Simulation summary

Within r²SCAN, Ti$_{2}$NbAu (P4/mmm) is found to have a reflectance at a wavelength of 450 nm of 54 %, a reflectance at a wavelength of 550 nm of 63 %, a reflectance at a wavelength of 633 nm of 69 % and a reflectance at a wavelength of 650 nm of 69 %.
Y$_{2}$Ru$_{3}$Al (P6$_{3}$/mmc) was studied in r²SCAN, where its reflectance at a wavelength of 450 nm equals 58 %, its reflectance at a wavelength of 550 nm equals 58 %, its reflectance at a wavelength of 633 nm equals 58 % and its reflectance at a wavelength of 650 nm equals 59 %.
Within r²SCAN, MgIr3In2 (P4/mmm) is found to have a reflectance at a wavelength of 450 nm of 46 %, a reflectance at a wavelength of 550 nm of 52 %, a reflectance at a wavelength of 633 nm of 54 % and a reflectance at a wavelength of 650 nm of 54 %.
Within r²SCAN, Ag3TiS4 (I-42m) is found to have a reflectance at a wavelength of 450 nm of 30 %, a reflectance at a wavelength of 550 nm of 27 %, a reflectance at a wavelength of 633 nm of 22 % and a reflectance at a wavelength of 650 nm of 21 %.